First-principles data

formula & space group & case & theory & remark & result \\
\hline
TaN–monoclinic HfO2–TaN junction with all three layers (001)-oriented & - & N atom (bonded to 5 Ta at 2.17 to 2.38 Å; in the electrode's outer plane) in a stack & LAK ΔSCF on r²SCAN geometries & atoms' shifts narrowly missed their lab check; one small model of the interface; the stack has a lower, rebuilt form & XPS binding energy of N 1s with respect to the Fermi level, calibrated to a single experimental line 397.29 eV; N 1s core-level shift relative to the mean binding energy inside the electrode -0.35 eV \\
TiN(100) (clean surface) & - & reaction benzaldehyde → C7H5O* + H* (by C-H scission, on the surface's metal atoms), supercell area of 1.16 nm² & r²SCAN+rVV10 & - & Bader charge of the reacting C atom at the transition state 0.63 e; Bader charge of the reacting H atom at the transition state -0.40 e \\
TiSi2 & Cmcm & interstitial Si & RPBE + transition-state theory with r²SCAN vibrations & the same calculation in r2SCAN missed its lab check on diffusion in compounds & base-10 logarithm of the a-axis defect diffusivity in cm²/s at 300 °C -8.2 \\
amorphous SiO2 after drying, with exposed, strained Si and a free OH coverage of 1.4 per nm² & - & reaction O-H* + HfCl4 → O-HfCl3* + HCl at a full inhibitor layer of aniline (bound by aniline → C6H6N* + H*; 1.4 per nm²), less one molecule per cell,, supercell area of 1.45 nm² & optB88-vdW//r²SCAN+rVV10 & not checked against measurements; one patch of a glass that a learned potential made; the slab has a lower form & TS energy relative to separated reactants -0.21 eV; reaction barrier from the adsorbed state 1.15 eV; ETS(inhibited) − ETS(uninhibited), each at its best site 0.21 eV; reaction energy before product desorption, relative to the separated reactants -0.80 eV; reaction energy including product desorption, relative to the separated reactants -0.26 eV \\
(0001) surface of GaN with three chlorine atoms for every four outermost gallium atoms & - & - & r²SCAN ΔSCF on r²SCAN+rVV10 geometries & its lab check passed, but had no case like this; the slab has an unscreened polarization field & vacuum-referenced N 1s XPS binding energy of the interior component at a depth of roughly 6 Å (calibrated to a single measured peak) 403.50 eV \\
monolayer SnSe2 on a polar monolayer of CuInP2Se6 & - & √3×√3 on 1×1 cells, rotated by 30°, the polar layer strained to fit, the polar layer's dipole towards SnSe2, which lies on its side with the Cu & optB86b-vdW & not checked against measurements & energy per unit area required to separate the layers 21.33 meV Å⁻²; interlayer separation measured between the facing planes of atoms 3.040 Å; V(top vacuum) − V(bottom vacuum) 0.106 V \\
amorphous Al2O3 with 7.2 F atoms/nm² & - & Cl atom (bonded to Al of the surface) of reacted BCl3 (split into BCl2 (on O) and Cl (on Al)), coverage = 0.90/nm2 & HSE06 ΔSCF on r²SCAN+rVV10 geometries & not checked against measurements; one small patch, and a learned potential made the glass; the surface is metastable, as it has a lower form; other products may be lower & ΔBE(Cl 2p3/2) vs. Cl bonded to B in BCl3(g) -1.52 eV \\
Au & Fm-3m, No. 225 & (111)[-1-12] shear loading, all other σij = 0 & r²SCAN & - & strain perpendicular to the slip plane at a shear strain of 1.4% 0.0 %; strain perpendicular to the slip plane at a shear strain of 3.5% 0.1 %; strain perpendicular to the slip plane at a shear strain of 7% 0.9 % \\
gaseous MoO2 & - & name: molybdenum dioxide & ωB97X-D3(BJ) & - & r(Mo-O) (center to ligand) 1.682 Å; angle subtended at Mo by two O atoms 116 deg \\
single Mo adatom on Ru(0001) with Ti in a quarter of its top layer & - & - & transition-state theory on PBEsol with r²SCAN+rVV10's prefactor & not checked against measurements; the added element's arrangement is assumed & jump rate per path along the easiest diffusion direction at 25 °C 9.6e-15 s⁻¹; jump rate per path along the easiest diffusion direction at 100 °C 2.1e-09 s⁻¹; jump rate per path along the easiest diffusion direction at 250 °C 0.0027 s⁻¹; jump rate per path along the easiest diffusion direction at 400 °C 6.4 s⁻¹ \\
the gas-phase dissociative electron attachment e⁻ + AsF2Br → AsFBr⁻ + F & - & - & ωB97M-V//ωB97X-D3(BJ) & not checked against measurements; a ground state's spin is unsure & thermochemical threshold at 0 K 3.11 eV \\
W/Mo(2 ML)/W heterostructure with all layers bcc (110) & - & bottom layer first, strain at most 0.4%, close-packed rows parallel & RPBE & the same calculation in r2SCAN missed its lab check; an idealized interface & Mo/upper W interface work of adhesion 5.77 J/m2 \\